At the PET-OMAD-S+D3(BJ) (machine-learned potential) level, ordered Hg0.5Zn0.5Se (#164) shows a lowest zone-centre optic mode frequency (negative when imaginary) of 15.76 cm-1.
At the PBEsol+D3(BJ) level, Ga2TeSe (R3m) (at 3 GPa) shows a lowest zone-centre optic mode frequency (negative when imaginary) of 48.87 cm-1.
At the DFT-PBEsol level, TaRe (#65) ([010] axis strained uniaxially by +1%) shows a lowest zone-centre optic mode frequency (negative when imaginary) of 142.3 cm-1.
According to DFT-r2SCAN, TiTaC2 (#123) ([100] axis strained uniaxially by +1%) has a lowest zone-centre optic mode frequency (negative when imaginary) of 236.3 cm-1.